Calculated properties

formula	space group	system	functional	Q_Bader(Ba), q = 0 [e]
ordered Mg0.125Zn0.875Se	F-43m	Ba-on-Mg substitution, alloy with ordered site occupancies	r2SCAN meta-GGA	1.40